Calculated properties

Ca2CuZn in Amm2, #38; DFT-r2SCAN; mass density 3.48 g/cm³; ΔE vs. competing phases 2 meV/atom; cohesive energy per atom 2.56 eV/atom; density of states at the Fermi energy 0.62 per eV per atom
AgInS2 (AIS) in R-3m, #166; r2SCAN+rVV10; mass density 6.07 g/cm³; ΔE vs. competing phases 5 meV/atom; cohesive energy per atom 3.54 eV/atom [lab value: AgInS2 (chalcopyrite, I-42d): density = 5 g/cm³ (low-temperature form)]
RaTe2 in C2/c, #15; DFT-r2SCAN; mass density 6.00 g/cm³; ΔE vs. competing phases 10 meV/atom; cohesive energy per atom 3.34 eV/atom
Sr3Nb4O12 in P4/mmm, #123; DFT-r2SCAN; mass density 5.36 g/cm³; ΔE vs. competing phases 15 meV/atom; cohesive energy per atom 6.54 eV/atom; density of states at the Fermi energy 0.19 per eV per atom
LiCrSe2 in Fd-3m; DFT-r2SCAN; mass density 4.89 g/cm³; ΔE vs. competing phases 22 meV/atom; cohesive energy per atom 3.63 eV/atom
BaPd3Zn5 in Cmcm, #63; r2SCAN+rVV10; mass density 7.79 g/cm³; ΔE vs. competing phases 68 meV/atom; cohesive energy per atom 3.10 eV/atom; density of states at the Fermi energy 0.40 per eV per atom
K3Fe2Cl9 in C2, #5; r2SCAN+U+rVV10; mass density 2.66 g/cm³; ΔE vs. competing phases 20 meV/atom
V2MnGa in F-43m, #216; DFT-PBE; mass density 7.22 g/cm³; ΔE vs. competing phases 134 meV/atom; cohesive energy per atom 4.44 eV/atom
Cr(BF4)F in P2/c, #13; r2SCAN+rVV10; mass density 3.22 g/cm³; cohesive energy per atom 4.99 eV/atom
NaLi2AlH6 in R-3, #148; DFT-r2SCAN; mass density 1.22 g/cm³; ΔE vs. competing phases 31 meV/atom; cohesive energy per atom 2.48 eV/atom
CaPbLu2O5 in Cmcm, #63; DFT-PBEsol; mass density 8.81 g/cm³
Na2CdPb in F-43m, #216; DFT-PBE; mass density 5.74 g/cm³; ΔE vs. competing phases -9 meV/atom; cohesive energy per atom 1.62 eV/atom; density of states at the Fermi energy 0.21 per eV per atom